First-principles data

Task: estimate the DFT-LDA result for a (1 0 0) slab of scandium bismuth oxide ScBiO₃ (Pnma) (5.8 Å film).
Answer: EA 3.41 eV